First-principles data

Pb2ZrTiO6 [P4mm] / DFT (r2SCAN) (remark: or more) / heaviest principal electron mass: 50 m0